Task: estimate the PET-MAD-S 1.6 (machine-learned potential) result for tetragonal Al3Pt2 (I4/mmm).
Answer: volume per atom 14.8 Å³ per atom